amorphous phase of In-Ga-Zn-O with 5:1:3 cation stoichiometry, In atom (with a share of the trapped electrons; neighbours O at 2.15, 2.15, 2.22 and 2.28 Å; nearest metal Ga at 2.67 Å; 2.69 Å from the defect) at interstitial H (charge -1; as a hydroxyl; nearest metals Ga at 2.4 Å, In at 2.4 Å, In at 2.7 Å, Ga at 2.9 Å and In at 2.9 Å) / r²SCAN ΔSCF (remark: not checked against measurements; a learned potential made the glass; the structure isn't a minimum in HSE06; metals trap two of the electrons, and in HSE06 such forms are almost never as stable as charge +1; includes a lasting rearrangement of the glass; without the cell's charged background, about 0.2 eV higher per unit of positive charge) / In 3d core-level binding energy shift relative to the In average in the defect-free film: 0.08 eV
gas-phase dissociative ionization e⁻ + Sn(acac)2 → Sn(acac) + acac⁺ (rearranged) + 2 e⁻, acac: acetylacetonato / B2GP-PLYP-D3(BJ)//ωB97X-D3(BJ) (remark: not checked against measurements) / thermodynamic energy threshold E_thr at 0 K: 12.05 eV
gas-phase formation of WClF5 and AlCl2F from WF6 and AlCl3 via ligand exchange / PW6B95-D3(BJ)//ωB97X-D3(BJ) (remark: not checked against measurements; a lower saddle may exist) / relative enthalpy ΔH of the singlet TS in step 2 of 2 at 298 K (separated reactants as zero): 22.0 kJ/mol
4H-carborundum, boron at an interstitial site (B_i), 4H polytype, charge +3, C3v symmetry, local vibrational mode: the highest of 2, in a phonon gap / HSE06 at r²SCAN's lattice (remark: its lab check passed, but had no case like this) / harmonic wavenumber: 666 cm-1
gaseous B(SH)2, name: bis(sulfanyl)boron / ωB97M-V//ωB97X-D3(BJ) / B 2p weight in the excess-electron MO of the relaxed anion: 46 % / B 2s weight in the excess-electron MO of the relaxed anion: 25 % / H 1s weight in the excess-electron MO of the relaxed anion: 16 % / contribution from outside the free atoms' occupied shells to the extra electron's orbital in the optimised anion: 9 % / r_rms of the extra electron's orbital in the relaxed anion: 1.9 angstrom
gas-phase Br⁺ formation via e⁻ + AuBr → Au + Br⁺ + 2e⁻ / CCSD(T)//ωB97X-D3(BJ) (remark: not checked against measurements; includes a large, rough spin-orbit shift) / thermodynamic energy threshold E_thr at 0 K: 14.24 eV
the aqueous cleavage of the Si-N bond of Si(NH2)3-NH2 (a cluster model of silicon nitride) by H2SO4, 3 further explicit waters, etchant at 1 mol/L, its parts already together, an alternative to the lowest path found, associative path / PBE0-D3(BJ)/SMD//B3LYP-D4 (remark: this method missed its lab check; ωB97M-V's Si-N barriers are far below those from measured etch rates) / activation free energy at 25 °C (largest rise from the reactants or any earlier minimum): 40.4 kJ/mol
InGaZnO4 (P2/m), Al on Ga's site next to a vacancy of Ga, Ga and Zn ordered in rows, charge -2, spin 1/2, about Cs symmetry, nucleus: Al with 5 O at 1.81 to 1.91 Å, part of the defect, 1.83 Å from the atom with the most spin / PBEsol on HSE06 geometries / integrated spin magnetization in the atom's Voronoi volume: -0.009 electrons
Cl atom elimination from LaFCl2 upon gas-phase electron capture to leave the LaFCl⁻ anion / PBE0-D3(BJ)//ωB97X-D3(BJ) (remark: not checked against measurements) / thermodynamic energy threshold E_thr at 0 K: 4.25 eV
hexagonal gallium mononitride, lithium on the gallium site (Li_Ga), charge 0, Cs but nearly C3v symmetry, atom: the defect's Li, with 4 N as neighbours / r²SCAN / Einstein wavenumber ν̃_E in the stiffest direction with the remaining atoms held fixed: 473 cm-1 / middle principal Einstein frequency of the atom with the rest of the lattice held fixed: 391 cm-1 / Einstein-oscillator wavenumber ν̃_E for one atom vibrating along its axis of smallest force constant in an otherwise rigid lattice: 320 cm-1
Cr on Mo's site beside O on S's site in free-standing monolayer 2H-MoS2 / HSE06 (remark: a hybrid suits the metal reservoir poorly; a lower bound, as the guest's own compounds aren't counted; not checked against measurements) / charge-neutral defect formation energy for molybdenum-rich growth, with chromium from the body-centered cubic metal and oxygen from O2 gas: -0.64 eV / charge-neutral defect formation energy for sulfur-rich growth, with chromium from the body-centered cubic metal and oxygen from O2 gas: -2.10 eV
the gas-phase ion-pair formation e⁻ + Rh(Me-amd)(CO)2 → Rh(Me-amd)(CO)⁻ + CO⁺ + e⁻, Me-amd: N,N'-dimethylacetamidinato / ωB97M-V//ωB97X-D3(BJ) (remark: not checked against measurements) / thermodynamic energy threshold E_thr at 0 K: 15.18 eV
F at the Σ3 (110) twist grain boundary in bcc Mo, interstitial, 2.37 solute atoms per nm² / r²SCAN + Landauer transport (remark: this method missed its lab check on pure metals' clean boundaries; may not be converged) / solute-induced increase in specific grain boundary resistance: 0.302 fΩ m² / area-specific resistance: 1.06 fΩ m² / mean electron reflectivity: 55.1 % / area-normalised Landauer conductance, G/A: 0.5191 ×10¹⁵ S/m²
gaseous PH2F, name: fluorophosphine / ωB97M-V//ωB97X-D3(BJ) (remark: the ion is at best metastable) / P 3p weight in the excess-electron MO of the relaxed anion: 73 % / F 2p weight in the excess-electron MO of the relaxed anion: 14 % / contribution from outside the free atoms' occupied shells to the extra electron's orbital in the optimised anion: 10 % / r_rms of the extra electron's orbital in the relaxed anion: 2.0 angstrom
dimerized Si(100)-(2×1) surface saturated with one Cl atom per dimer atom, reaction Ru(dmbd)(CO)3 → Ru(dmbd)(CO)2* + CO (Ru(dmbd)(CO)3 = tricarbonyl(2,3-dimethylbutadiene)ruthenium), 1.18 nm² cell, gas at 10 Pa / transition-state theory on optB88-vdW//r²SCAN+rVV10 (remark: not checked against measurements) / kB T² d ln k_des/dT for the gaseous product at 250 °C: 0.14 eV / base-10 logarithm of the product desorption rate constant in s⁻¹ at 250 °C: 12.1
CHCHCHCHC adsorbed on the Ru (10-11) facet / r²SCAN+rVV10//rev-vdW-DF2 (remark: the same calculation in rev-vdW-DF2 missed its lab check) / ΔE_form (ref. CH4(g) and H2(g)): 3.56 eV
dried a-SiO2 substrate with strained Si exposed at the surface and free OH at 1.4 groups/nm², reaction Ru(tmm)(CO)3 → Ru(tmm)(CO)2* + CO (Ru(tmm)(CO)3 = tricarbonyl(trimethylenemethane)ruthenium) at a full inhibitor layer of aniline (bound by aniline → C6H6N* + H*; 1.4 per nm²), less one molecule per cell,, 1.45 nm² cell / r²SCAN+rVV10 (remark: not checked against measurements; an unconfirmed saddle; one patch of a glass that a learned potential made; the slab has a lower form) / apparent barrier (transition state vs. separated reactants): 1.14 eV / activation barrier from the adsorbed state: 1.81 eV / transition-state destabilization by the inhibitor (positive if raised), inhibited minus uninhibited surface at their respective best sites: 0.00 eV
non-crystalline Al2O3 with 7.2 surface OH groups per square nanometer, reaction O-H* + hexyne → O-(hexyne·H)* (hexyne = 3-hexyne), 1.11 nm² cell, gas at 10 Pa / transition-state theory on HSE06-D3(BJ)//r²SCAN+rVV10 (remark: r2SCAN+rVV10 missed its lab check on sticking probabilities; a lower path may exist; includes a surface proton's move; one patch of a glass that a learned potential made; the slab has a lower form) / Arrhenius activation energy of the reaction from the adsorbed state at 250 °C: 1.79 eV / log10 of the rate constant from the adsorbed state in s⁻¹ at 250 °C: -6.1 / log10 of the backward rate constant (s⁻¹) at 250 °C: -2.3 / log10 of forward reaction events per site per second at 250 °C, disregarding the reverse reaction: -11.3
hafnium diboride (P6/mmm), dissolved Ru, rich limits set by the pure elements or spontaneous vacancies, ignoring other compounds / optB86b-vdW on r²SCAN geometries (remark: not checked against measurements; may not be converged with the cell's size; this route is in doubt) / equilibrium interstitial diffusion activation energy Q in the Hf-rich limit, measured from its lowest-energy site: 7.50 eV / equilibrium interstitial diffusion activation energy Q in the B-rich limit, measured from its lowest-energy site: 10.62 eV
amorphous In-Zn-O with In:Zn = 1:3, O atom (neighbours Zn at 1.95 Å (which has 4 O), Zn at 2.07 Å (4 O), Zn at 2.08 Å (4 O), In at 2.11 Å (5 O); 2.44 Å from the defect) at an O vacancy (charge 0; the missing O was bonded to 3 In and 1 Zn; nearest metals In at 2.0 Å, In at 2.0 Å, In at 2.7 Å, Zn at 2.7 Å and Zn at 2.9 Å) / LAK ΔSCF on r²SCAN geometries (remark: not checked against measurements; a learned potential made the glass; it may ionize in a larger cell) / O 1s core-level binding energy shift relative to the O average in the defect-free film: 0.49 eV
Mn segregated at the Σ3 (111)[1-10] symmetric tilt grain boundary in fcc Cu, most stable site, one solute atom per 0.66 nm² / r²SCAN / closest Mn-Cu separation at the solute atom: 2.55 angstrom / atoms-in-molecules (AIM) charge of the Mn solute atom: 0.70 e / Hirshfeld-projected local moment on the Mn impurity atom: 3.86 μB / Mn solute Voronoi volume: 11.8 Å^3
HCOO(ads) → CO2(ads) + H(ads) on the Ir(211) surface / harmonic transition-state theory on optB88-vdW//rev-vdW-DF2 (remark: the same calculation in rev-vdW-DF2 missed its lab check on barriers; a much lower path may exist) / log10(k1/s⁻¹), forward step, T = 200 °C: 1.9 / log10(k1/s⁻¹), forward step, T = 300 °C: 3.9 / log10(k1/s⁻¹), forward step, T = 400 °C: 5.3 / log10 of the reverse rate coefficient in s⁻¹ per surface site at 300 °C, for unit coverages of the reacting species: 4.1
gas-phase reaction ZnMe2(NCMe) → ZnMe2 + MeCN, NCMe: acetonitrile / ωB97M(2)//PBE0-D3(BJ) (remark: not checked against measurements; a ligand is only loosely held) / bond dissociation enthalpy at 298 K: 14.0 kJ/mol
BaMg4Si3 (P4/mmm), r2SCAN structure / PBEsol / ρλ along the a axis at constant λ: 50.0 ×10⁻¹⁶ Ω m² / resistivity–mean free path product for transport along c, constant-λ approximation: 92.4 ×10⁻¹⁶ Ω m² / resistivity scaling figure of merit ρλ (constant-λ approximation, from orientation-averaged σ): 59.1 ×10⁻¹⁶ Ω m²